{"formula": "Gd5Sc3O12", "sg": "P-1", "xc": "HSE06, on the structure from r2SCAN, of the electrons alone, at long wavelengths", "optical index n": 2.041, "birefringence δ": 0.056}